Calculated properties

DFT-r2SCAN run on orthorhombic CuHg2AlTe4 (Pmn21, no. 31) finished: formation energy of the most stable exchange antisite pair = 0.13 eV
DFT-r2SCAN run on Ba3SrSb2O9 (P-1) finished: formation energy of the most stable exchange antisite pair = 1.20 eV
DFT-r2SCAN run on SmCuS2 (P21/c) (remark: another defect is cheaper) finished: formation energy of the most stable exchange antisite pair = 1.86 eV
DFT-r2SCAN run on LaMgPd (P-62m) finished: formation energy of the most stable exchange antisite pair = 1.05 eV
DFT-r2SCAN run on orthorhombic ZrNiGe (Pnma, no. 62) finished: formation energy of the most stable exchange antisite pair = 2.53 eV
DFT-r2SCAN run on Mn4Al11 (P-1) finished: formation energy of the most stable exchange antisite pair = 1.04 eV
r²SCAN+rVV10 run on monoclinic Bi4Te5Se (Cm, no. 8) finished: formation energy of the most stable exchange antisite pair = 1.23 eV
DFT-r2SCAN run on orthorhombic Mn2Rh3Al (Cmmm, no. 65) finished: formation energy of the most stable exchange antisite pair = 0.08 eV
r²SCAN+rVV10 run on orthorhombic La5RhSb2 (Pnma, no. 62) finished: formation energy of the most stable exchange antisite pair = 1.13 eV
DFT-r2SCAN run on orthorhombic Li2FePd3 (Cmmm, no. 65) finished: formation energy of the most stable exchange antisite pair = 0.12 eV
DFT-r2SCAN run on Cu2AlSe3 (Cc) finished: formation energy of the most stable exchange antisite pair = 0.11 eV
DFT-r2SCAN run on orthorhombic RbCdAuS2 (Pcca, no. 54) finished: formation energy of the most stable exchange antisite pair = 1.02 eV
DFT-r2SCAN run on tetragonal FeCo3Al2 (P4/mmm, no. 123) finished: formation energy of the most stable exchange antisite pair = 0.32 eV
DFT-r2SCAN run on Ca2ZnN2 (I4/mmm) finished: formation energy of the most stable exchange antisite pair = 3.70 eV
r²SCAN+rVV10 run on chalcopyrite cadmium tin phosphide finished: formation energy of the most stable exchange antisite pair = 0.97 eV
DFT-r2SCAN run on tetragonal Ag2AlBO4 (I-4, no. 82) finished: formation energy of the most stable exchange antisite pair = 0.65 eV